Within r2SCAN+rVV10, WNi3P4 in P-6m2 is found to have a calculated density of 7.76 g/cm^3, an energy relative to competing phases of 207 meV atom⁻¹, a cohesive energy (E_coh) of 4.97 eV atom⁻¹ and a total DOS at the Fermi energy of 0.44 per eV per atom.
Within r2SCAN meta-GGA, nickel rhodium selenide (NiRhSe4) in #10 is found to have a ΔH_f of -0.4 eV atom⁻¹.
Within r2SCAN+U+rVV10, cesium molybdenum fluoride (Cs3MoF8) in #121 is found to have a compression modulus of 36 GPa.
yttrium carbide (YC) in #56 was studied in r2SCAN+rVV10, where its V/N equals 17 Å³ per atom.
Ca4TiAs4 in P212121 was studied in r2SCAN meta-GGA, where its magnetization M equals 0.0 Bohr magnetons per atom.
Within r2SCAN meta-GGA, titanium manganese germanide (Ti4Mn2Ge5) in #72 is found to have a shear modulus μ of 88 GPa and an E of 212 GPa.
Within r2SCAN+rVV10, the (105) surface of Cu3BeTe4 in I-42m is found to have an E_surf of 0.6 J m⁻².
Within HSE06 hybrid DFT, magnesium scandium chloride (MgScCl4) in #10 is found to have a theoretical band gap of 1.7 eV.